Crystal  Symmetry  Functional  Result
Ta$_4$TiNb$_4$  Fmmm  r²SCAN+D3(BJ)  DOS within ~0.4 eV of E$_F$ 1.367 states/eV per atom; ΔE$_{mix}$ vs. Fmmm Ta$_5$Nb$_4$ and Fmmm Ti$_5$Nb$_4$ 10.78 meV per atom
Ti$_2$VRuO$_6$  R3  DFT-PBEsol  DOS within ~0.4 eV of E$_F$ 0.614 states/eV per atom; spin polarisation near the Fermi level 61.49 %; largest local magnetic moment (spin contribution) 1.524 Bohr magnetons